{"formula": "N(CH3)2(ads) → CH3NCH2(ads) + H(ads) on Al-terminated Ni2Al3(10-11)", "xc": "harmonic transition-state theory on RPBE//rev-vdW-DF2", "remark": "the barrier may be too low, as DFT didn't follow the whole path", "base-10 logarithm of the forward reaction rate constant in s⁻¹ at 200 °C": 3.1, "base-10 logarithm of the forward reaction rate constant in s⁻¹ at 300 °C": 4.9, "base-10 logarithm of the forward reaction rate constant in s⁻¹ at 400 °C": 6.2, "log10 of the reverse rate coefficient in s⁻¹ per surface site at 300 °C, for unit coverages of the reacting species": 2.9}
{"formula": "a-In-Ga-O (cation ratio In:Ga = 1:1)", "case": "Ga atom (neighbours O at 1.81, 1.82 and 1.87 Å; H at 1.67 Å; nearest metal Ga at 3.01 Å; 1.67 Å from the defect) at interstitial H (charge -1; as H on metal; nearest metals Ga at 1.7 Å, In at 1.8 Å, Ga at 2.7 Å, In at 3.1 Å and Ga at 3.3 Å)", "xc": "r2SCAN ΔSCF", "remark": "not checked against measurements; a learned potential made the glass; usually not the lowest form at this charge; includes a lasting rearrangement of the glass; without the cell's charged background, about 0.2 eV higher per unit of positive charge", "EB(Ga 2p) − ⟨EB(Ga 2p, defect-free film)⟩ [eV]": -0.03}
{"formula": "V_OH defect (one H inside an O vacancy) in a-In-Sn-Zn-O with In:Sn:Zn = 1:1:1", "case": "mean across sites", "xc": "DD-PBE0", "remark": "a learned potential made the glass; not checked against measurements", "insertion energy per H into the vacancy from H2 gas, empty charge state 0, filled charge state +1, EF = CBM (negative means favourable) [eV]": -0.13, "insertion energy per H into the vacancy from H2 gas, empty charge state +2, filled charge state +1, EF = CBM (negative means favourable) [eV]": -0.58}
{"formula": "clean rutile TiO2(110)", "case": "ordered monolayer of the amine C10H6F17N (R-NH2 → RNH2*, R = 1H,1H,2H,2H-perfluorodecyl), 2.61 × 10¹⁴ molecules/cm², 1 per cell", "xc": "rev-vdW-DF2", "remark": "this kind of calculation missed its lab check; sensitive to the slab's thickness; such changes were mostly too negative", "work function shift ΔΦ on coating (vacuum-level step, excluding band bending) [eV]": -0.65}
{"formula": "4H-silicon carbide", "sg": "P63mc, No. 186", "case": "technetium incorporated on the silicon sublattice, 4H polytype, charge 0, spin 1/2, on the quasi-cubic site of Si, about C1 symmetry, nucleus: Si with 4 C at 1.87 to 1.89 Å, 3.12 Å from the atom with the most spin", "xc": "r2SCAN on HSE06 geometries", "remark": "the isotropic part lacks core polarization", "Fermi-contact hyperfine coupling a for silicon-29 [MHz]": -39.6, "²⁹Si anisotropic HFCC A_aniso (A∥ = A_iso + 2A_aniso) [MHz]": -3.23}
{"formula": "perovskite polymorph of NaTaO3", "case": "(111)-oriented single-domain P21/c film, misfit strain um = -2%, pseudocubic axes ordered a ≤ b ≤ c, 0 K, fixed-strain boundary conditions", "xc": "DFT-LDA", "remark": "the same calculation in r2SCAN+rVV10 missed its lab check; the soft mode is very sensitive to the pseudopotentials", "avg. static dielectric constant κ": 85.1, "static dielectric constant perpendicular to the film": 106, "static dielectric constant along a": 78.9, "static permittivity εb": 88.3, "static dielectric tensor component εcc": 88.3}
{"formula": "H-terminated Si(001)-(2×1)", "case": "band of the bend of SiH bonded to three Si (2 modes per cell) at the reacting site before the step H* + H* → H2(g) (at neighbouring atoms of two dimers in one row (Si-H and Sn-H)), lateral cell size 2.4 nm²", "xc": "r2SCAN+rVV10", "harmonic frequency ω of the band's lowest-frequency mode [cm^-1]": 613, "ν̃_harm of the band's highest-wavenumber component [cm^-1]": 627}
{"formula": "amorphous indium gallium zinc oxide with an atomic ratio of In:Ga:Zn = 5:1:6", "case": "O atom (bonded to 2 In and 1 Zn; 3.20 Å from the defect) at interstitial H (charge -1; as a hydroxyl; nearest metals Zn at 2.4 Å, In at 2.4 Å, Zn at 2.4 Å, In at 2.5 Å and Zn at 2.9 Å)", "xc": "r²SCAN", "remark": "such values missed their lab check; a learned potential made the glass; the structure isn't a minimum in HSE06; it may ionize in a larger cell; metals trap two of the electrons, and in HSE06 such forms are almost never as stable as charge +1", "NQCC C_Q for ¹⁷O [MHz]": 4.56, "electric field gradient asymmetry parameter": 0.67}
{"formula": "Ti-doped polar orthorhombic HfO2 (Pca2₁) with Ti on 12.5% of cation sites", "case": "(111) thin film, -2% epitaxial strain, one Hf28Ti4O64 SQS supercell, lowest unconstrained path found for ferroelectric switching of 32 f.u.", "xc": "GGA-PBEsol", "remark": "not checked against measurements", "polarization switching barrier [meV per formula unit]": 20.4}
{"formula": "zircon-type ZrSiO4", "case": "complex of a zirconium vacancy and fluorine incorporated on the oxygen sublattice, charge 0, spin 1/2, about C1 symmetry, nucleus: O with 1 Si at 1.61 Å and 2 Zr at 2.15 to 2.28 Å, 2.72 Å from the atom with the most spin", "xc": "DD-PBE0 on HSE06 geometries", "remark": "this charge is never the stable one; the sign means little, as η is near 1", "¹⁷O NQCC [MHz]": -2.71}
{"formula": "HZO (HfZrO4)", "sg": "Pc, No. 7", "case": "complex of yttrium incorporated on the zirconium sublattice and tantalum incorporated on the hafnium sublattice, polar orthorhombic phase, Hf and Zr in alternate (001) planes, charge -1, spin 1/2, about C1 symmetry, nucleus: Hf with 7 O at 2.05 to 2.28 Å, 3.79 Å from the atom with the most spin", "xc": "r2SCAN on HSE06 geometries", "atomic spin population (Voronoi partitioning) [electrons]": 0.004}
{"formula": "α-molybdenum(VI) oxide", "case": "tungsten at an interstitial site", "xc": "DD-RSH-CAM", "remark": "a lower state may be missing; spin-orbit coupling matters here, and is left out; less sure for a partly filled d or f shell; a charge may not be stable; this method missed its lab check", "(5+/4+) charge transition level above the VBM [eV]": 2.23, "(5+/4+) charge transition level below the CBM [eV]": 2.43}
{"formula": "adsorbed SiH2I on the Ni-terminated δ-phase Ni2Si(100) slab (lattice parameters b < a < c) with a preadsorbed Cl coverage of 5.7 nm⁻²", "case": "simulation cell of 1.05 nm² in the surface plane", "xc": "optB88-vdW//rev-vdW-DF2", "remark": "the same calculation in rev-vdW-DF2 missed its lab check on clean surfaces", "formation energy referenced to gas-phase SiH4, HI and H2 [eV]": -2.43}
{"formula": "bixbyite indium(III) oxide", "case": "rhodium incorporated on the indium sublattice, charge +1, spin 1/2, on the In site with 6 O at a mean 2.18 Å, about Ci symmetry, nucleus: O with 4 In at 2.11 to 2.24 Å, 4.06 Å from the atom with the most spin, mean of 2 alike", "xc": "PBEsol on HSE06 geometries", "¹⁷O A_iso [MHz]": -4.67, "A_dip(¹⁷O) (A∥ = A_iso + 2A_dip) [MHz]": -4.11, "¹⁷O NQCC [MHz]": -1.85, "atomic spin population (Voronoi partitioning) [electrons]": 0.025}
{"formula": "gas-phase protonolysis TS for MoOF4 + H2O2 → MoO(OOH)F3 + HF", "case": "singlet PES", "xc": "ωB97X-D3(BJ)", "length of the breaking Mo–F bond [Å]": 2.20, "Mayer bond order of the scissile molybdenum–fluorine bond": 0.42, "length of the breaking H–O bond [Å]": 1.19, "Mayer bond order of the scissile hydrogen–oxygen bond": 0.49, "forming Mo–O bond length [Å]": 2.11, "MBO of the forming Mo–O bond": 0.61}
{"formula": "a-In-Ga-O (cation ratio In:Ga = 2:1)", "case": "In atom (bonded to 6 O; 3.22 Å from the defect) at an O vacancy (charge +2; the missing O was bonded to 2 In and 1 Ga; nearest metals Ga at 2.6 Å, In at 2.6 Å, In at 2.8 Å, In at 3.2 Å and In at 3.4 Å)", "xc": "LAK on r2SCAN geometries", "remark": "such values missed their lab check, which had only other elements; a learned potential made the glass; includes a lasting rearrangement of the glass; the sign means little, as η is near 1", "C_Q(¹¹⁵In) [MHz]": -192}
{"formula": "indium(III) phosphide (InP)", "sg": "F-43m, No. 216", "case": "O_P at the In-core Lomer edge dislocation, Burgers vector 1/2⟨110⟩, line along ⟨110⟩, glide plane (001), core structure: 5/7 ring, one defect per 16.7 Å of line", "xc": "r²SCAN", "remark": "not checked against measurements; the crystal between the cell's cores is strongly sheared", "bulk defect level (+1/0) above Ev [eV]": 0.87}
{"formula": "glassy HfAl2O5", "case": "reaction Hf-O + HCl → Hf-Cl + H-O of one molecule with one Hf-O bond, at a representative 2.27 Å Hf–O bond, with the attacked Hf coordinated by 7 O, and the leaving O by 3 Al and 1 Hf at 79°, 100° and 125° to that bond", "xc": "r2SCAN+rVV10", "remark": "this method missed its lab check on reaction energies; a learned potential made the glass; other bonds change too; the search is unsure in glasses with a metal; the molecule falls apart with no barrier", "E(product) − E(empty glass) − E(free molecule) [eV]": 1.32}
{"formula": "SiO2(101) (α-cristobalite, 4.9 single silanols/nm²)", "case": "reaction Ge-O-H* + ZnEt2 → Ge-O-ZnEt* + C2H6 (next cycle's ligand exchange; following O-H* + GeCl4 → O-GeCl3* + HCl and then O-GeCl3* + H2O → O-GeCl2(OH)* + HCl and then O-GeCl2(OH)* + H2O → O-GeCl(OH)2* + HCl and then O-GeCl(OH)2* + H2O → O-Ge(OH)3* + HCl; the grafted Ge is bonded to one O of the surface), periodic cell with a 1.63 nm² cross section", "xc": "r2SCAN+rVV10", "remark": "other bonds change too", "E_HOMO − E_vac of the slab after the reaction step with any gaseous product removed [eV]": -6.50, "energy of the slab's lowest unoccupied state relative to the vacuum level after reaction and removal of any gas-phase product [eV]": -1.86, "μ_after − μ_before for the surface in this step (per cell, outward component, without any gaseous product) [e Å]": 0.06}
{"formula": "Zn at the Mo/TiN coincidence phase boundary, (110) plane of Mo against the Ti-terminated (111) plane of TiN", "case": "substituting on the most open Mo site, one solute atom per 0.98 nm², matched at 14:13 surface cells, rotated by 0.8°, TiN strained by 0.2% and -2.7%", "xc": "r²SCAN", "remark": "not checked against measurements; an idealized interface, with no sites tried inside the TiN", "segregation energy relative to a substitutional site in bulk Mo (negative = favorable segregation) [eV]": -0.15}
{"formula": "gaseous Ga(O2CH)2", "case": "name: bis(formato)gallium", "xc": "binary-encounter-Bethe (BEB) theory on G0W0 levels//ωB97X-D3(BJ)", "remark": "this method missed its lab check", "peak total electron-impact ionisation cross-section [Å²]": 13.0}
{"formula": "NH2/NH-terminated β-Si3N4(0001) (6.0 NH2 nm⁻², 6.0 NH nm⁻²)", "case": "band of the N-H stretch of hydrogen-bonded NH bonded to two Si (the lower in wavenumber of 2 such; one mode per cell) at the reacting site after the step N-H* + SiCl4 → N-SiCl3* + HCl, lateral cell size 1.5 nm²", "xc": "GGA-PBEsol", "remark": "the product may have lower forms", "avg. bond length (stretching bonds) [Å]": 1.069}
{"formula": "monoclinic (P21/c) HfO2 with Tb on 18.8% of the cation sites and compensating vacancies on 4.69% of the O sites", "case": "stress-free, one quasi-random Hf26Tb6O61 cell", "xc": "r2SCAN+rVV10", "εr^S (static, mean)": 16.9, "smallest eigenvalue of the static εr tensor at zero strain change": 14.9, "intermediate principal clamped static permittivity ε^S": 17.4, "greatest principal value of the static relative permittivity tensor at zero strain change": 18.3}
{"formula": "thermal atomic layer deposition of CoSi on the Co/Si-terminated CoSi(100) surface using sequential cobaltocene, Si2Cl6 and H2 pulses", "case": "doses: 10 Pa for 2 s then 100 Pa for 10 s then 100 Pa for 10 s, with 5 s purges", "xc": "a mean-field microkinetic model on rev-vdW-DF2 (worse than guessing on published processes)", "remark": "this model missed its lab check; growth from the precursor alone may be false; the model has no sink for the precursor's carbon, so any that stays limits growth; some by-products' volatility is assumed; no growth of CoSi; that may be false, as this functional puts deposition too far uphill; not yet steady", "net growth per cycle of cobalt at a deposition temperature of 100 °C [atoms/nm²]": 0.00, "net growth per cycle of silicon at a deposition temperature of 100 °C [atoms/nm²]": 0.030}